First-principles data

| Compound | System | Functional | Remark | Surface excess stress parallel to the cell edge of length 5.04 Å (positive values indicate tension) [N/m] | Surface stress perpendicular to the 5.04 Å cell edge (tensile positive) [N/m] | Surface shear stress magnitude along the 5.04 Å cell vector [N/m] |
|---|---|---|---|---|---|---|
| free-standing (210) slab of antipolar orthorhombic (Pbca) HfO2 with 8 cation layers | pristine surface, indexed using lattice parameters 10.0, 5.2 and 5.0 Å | r2SCAN+rVV10 | not checked against measurements | -2.89 | 0.80 | 0.00 |